Calculated properties

Ba2PtO3 (space group Immm); HSE06; theoretical band gap: 1.68 eV